- clean Cu(111) vs. SiOCH modelled as methylated a-SiO2 with 2.8 Si-CH3/nm² and 1.4 OH/nm², initial uptake of (cyclopentadienyl)trimethoxohafnium with no inhibitor, precursor at 10 Pa: transition-state theory on rev-vdW-DF2//r²SCAN+rVV10 (no better than guessing on published processes) (remark: this method missed its lab check on sticking probabilities; first steps on ideal surfaces, not a film's selectivity; one patch of a glass that a learned potential made; the limits are for a further step that takes 1 s or no time; the slab may have a lower form; this approach missed its lab check on selectivity) log10 uptake-rate ratio, Cu(111) over SiOCH, at 150 °C (lower bound) -7.1, log10 uptake-rate ratio, Cu(111) over SiOCH, at 250 °C (lower bound) -7.8, log10 uptake-rate ratio, Cu(111) over SiOCH, at 350 °C (lower bound) -8.1, upper bound on log10 of the uptake-rate ratio, Cu(111) to SiOCH, at 150 °C -6.0, upper bound on log10 of the uptake-rate ratio, Cu(111) to SiOCH, at 250 °C -4.7, upper bound on log10 of the uptake-rate ratio, Cu(111) to SiOCH, at 350 °C -3.9